Crystal	Symmetry	Functional	Result
monoclinic Ag<sub>2</sub>P<sub>2</sub>O<sub>5</sub>F<sub>2</sub>	C2/c	r2SCAN+rVV10	average QTAIM atomic volume of Ag 18.8 Å³; average QTAIM atomic volume of P 2.9 Å³; average QTAIM atomic volume of O 14.6 Å³; average QTAIM atomic volume of F 13.7 Å³
Ta2MnNi9	P4/mmm	DFT (r2SCAN)	average QTAIM atomic volume of Ta 12.3 Å³; average QTAIM atomic volume of Mn 10.4 Å³; average QTAIM atomic volume of Ni 11.8 Å³
orthorhombic Sc<sub>7</sub>Zr	Pmm2	DFT (r2SCAN)	average QTAIM atomic volume of Sc 20.9 Å³; average QTAIM atomic volume of Zr 44.9 Å³
hexagonal MgNi<sub>3</sub>In<sub>2</sub>	P6/mmm	DFT (r2SCAN)	average QTAIM atomic volume of Mg 7.6 Å³; average QTAIM atomic volume of Ni 17.3 Å³; average QTAIM atomic volume of In 20.3 Å³
W2IrPt	Pmm2	DFT (r2SCAN)	average QTAIM atomic volume of W 13.3 Å³; average QTAIM atomic volume of Ir 16.8 Å³; average QTAIM atomic volume of Pt 16.8 Å³
LaY3Sb4	Cmmm	r2SCAN+rVV10	average QTAIM atomic volume of La 23.3 Å³; average QTAIM atomic volume of Y 17.2 Å³; average QTAIM atomic volume of Sb 43.0 Å³
NaMnBO3	C2/c	r2SCAN+U	average QTAIM atomic volume of Na 8.3 Å³; average QTAIM atomic volume of Mn 9.9 Å³; average QTAIM atomic volume of B 1.6 Å³; average QTAIM atomic volume of O 15.0 Å³
cubic TiIrCuSn	F-43m	DFT (r2SCAN)	average QTAIM atomic volume of Ti 9.9 Å³; average QTAIM atomic volume of Ir 22.5 Å³; average QTAIM atomic volume of Cu 12.9 Å³; average QTAIM atomic volume of Sn 16.7 Å³
cubic NiMn<sub>2</sub>Te<sub>4</sub>	Fd-3m	DFT (r2SCAN)	average QTAIM atomic volume of Ni 16.2 Å³; average QTAIM atomic volume of Mn 12.8 Å³; average QTAIM atomic volume of Te 33.4 Å³
hexagonal Ta<sub>3</sub>AlC<sub>2</sub>	P6<sub>3</sub>/mmc	DFT (r2SCAN)	average QTAIM atomic volume of Ta 13.7 Å³; average QTAIM atomic volume of Al 16.3 Å³; average QTAIM atomic volume of C 11.0 Å³
rhombohedral MgIrF<sub>6</sub>	R-3	DFT (r2SCAN)	average QTAIM atomic volume of Mg 4.5 Å³; average QTAIM atomic volume of Ir 12.0 Å³; average QTAIM atomic volume of F 13.9 Å³
tetragonal Nb<sub>5</sub>Rh<sub>4</sub>Pd	P4/mmm	DFT (r2SCAN)	average QTAIM atomic volume of Nb 13.8 Å³; average QTAIM atomic volume of Rh 17.5 Å³; average QTAIM atomic volume of Pd 18.2 Å³
tetragonal ScHfCuZn	P4mm	DFT (r2SCAN)	average QTAIM atomic volume of Sc 11.8 Å³; average QTAIM atomic volume of Hf 16.1 Å³; average QTAIM atomic volume of Cu 20.5 Å³; average QTAIM atomic volume of Zn 21.5 Å³
monoclinic CoNi<sub>4</sub>Rh<sub>2</sub>Ir	P2/m	DFT (r2SCAN)	average QTAIM atomic volume of Co 10.3 Å³; average QTAIM atomic volume of Ni 10.7 Å³; average QTAIM atomic volume of Rh 13.9 Å³; average QTAIM atomic volume of Ir 16.1 Å³
monoclinic CuNbTe<sub>2</sub>	P2<sub>1</sub>/m	DFT (r2SCAN)	average QTAIM atomic volume of Cu 14.4 Å³; average QTAIM atomic volume of Nb 16.3 Å³; average QTAIM atomic volume of Te 30.0 Å³
monoclinic LiFeAs<sub>2</sub>O<sub>7</sub>	C2	r2SCAN+U	average QTAIM atomic volume of Li 3.5 Å³; average QTAIM atomic volume of Fe 7.5 Å³; average QTAIM atomic volume of As 7.3 Å³; average QTAIM atomic volume of O 14.7 Å³
orthorhombic Ga<sub>3</sub>AsTe<sub>3</sub>	Pmn2<sub>1</sub>	r2SCAN+rVV10	average QTAIM atomic volume of Ga 17.7 Å³; average QTAIM atomic volume of As 29.5 Å³; average QTAIM atomic volume of Te 38.9 Å³
tetragonal VCo<sub>2</sub>Ga<sub>3</sub>	P4/mmm	DFT (r2SCAN)	average QTAIM atomic volume of V 12.4 Å³; average QTAIM atomic volume of Co 11.9 Å³; average QTAIM atomic volume of Ga 13.2 Å³
orthorhombic La<sub>6</sub>ScAg<sub>5</sub>	Cmmm	DFT (r2SCAN)	average QTAIM atomic volume of La 26.2 Å³; average QTAIM atomic volume of Sc 21.4 Å³; average QTAIM atomic volume of Ag 32.0 Å³
Sc3AuC	I4/mcm	DFT (r2SCAN)	average QTAIM atomic volume of Sc 11.3 Å³; average QTAIM atomic volume of Au 37.6 Å³; average QTAIM atomic volume of C 17.8 Å³
tetragonal LaYAg<sub>2</sub>As<sub>4</sub>	P4mm	DFT (r2SCAN)	average QTAIM atomic volume of La 21.4 Å³; average QTAIM atomic volume of Y 15.5 Å³; average QTAIM atomic volume of Ag 18.1 Å³; average QTAIM atomic volume of As 24.9 Å³
hexagonal La<sub>2</sub>CoGe<sub>3</sub>	P6/mmm	DFT (r2SCAN)	average QTAIM atomic volume of La 22.8 Å³; average QTAIM atomic volume of Co 18.2 Å³; average QTAIM atomic volume of Ge 23.4 Å³
Zr6FeZn5	Immm	DFT (r2SCAN)	average QTAIM atomic volume of Zr 16.4 Å³; average QTAIM atomic volume of Fe 20.1 Å³; average QTAIM atomic volume of Zn 19.7 Å³
rhombohedral B<sub>3</sub>N<sub>3</sub>H<sub>3</sub>F<sub>3</sub>	R-3c	r2SCAN+rVV10	average QTAIM atomic volume of B 1.7 Å³; average QTAIM atomic volume of N 17.6 Å³; average QTAIM atomic volume of H 3.4 Å³; average QTAIM atomic volume of F 16.7 Å³